Computed values

When B4 magnesium monosulfide is calculated with GGA-PBE, the elastic stiffness coefficient c33 is 80.77 GPa, the elastic stiffness coefficient c44 is 18.79 GPa, the ν_VRH is 0.343, the longitudinal acoustic velocity (polycrystalline average) is 6.347 km s⁻¹, the S-wave velocity of the polycrystalline material is 3.103 km s⁻¹ and the θD from the mean sound velocity is 364.7 K. When ScCu2InO4 (P-3m1) is calculated with PBE+U+D3(BJ)-ATM, the elastic stiffness coefficient c33 is 336.7 GPa, the elastic stiffness coefficient c44 is 14.68 GPa, the ν_VRH is 0.366, the longitudinal acoustic velocity (polycrystalline average) is 5.776 km s⁻¹, the S-wave velocity of the polycrystalline material is 2.652 km s⁻¹ and the θD from the mean sound velocity is 374.5 K. We ran GGA-PBEsol on BaSnHf2O6 (P4/mmm) and found that its elastic stiffness coefficient c33 is 353.8 GPa, its elastic stiffness coefficient c44 is 72.69 GPa, its ν_VRH is 0.275, its longitudinal acoustic velocity (polycrystalline average) is 6.004 km s⁻¹, its S-wave velocity of the polycrystalline material is 3.344 km s⁻¹ and its θD from the mean sound velocity is 459.5 K. We ran GGA-PBEsol on ordered Hf0.25Zr0.75O2 (P-42m) and found that its elastic stiffness coefficient c33 is 316.7 GPa and its elastic stiffness coefficient c44 is 31.65 GPa.